Task: estimate the r2SCAN ΔSCF on r2SCAN+rVV10 geometries result for a surface Zn atom (bonded to 4 O; 1.3 Å below the adsorbate-free surface's top heavy atom) beside the adsorbed product of the step OH* + HCOOH → O2CH* + H2O on hydroxylated wurtzite ZnO(0001) with a bridging OH density of 5.6 × 10¹⁴ cm⁻² (adsorbed at a surface density of 0.92 × 10¹⁴ per cm²) (remark: the slab has an unscreened polarization field; the slab's own field lowers the top's lines by roughly 0.2 eV against the substrate's; its calibration, in a metal, may not carry over; the product may have lower forms).
Answer: Zn 2p3/2 core-level binding energy (CLBE, from the surface's pre-adsorption vacuum level, aligned to one measured peak) 1024.76 eV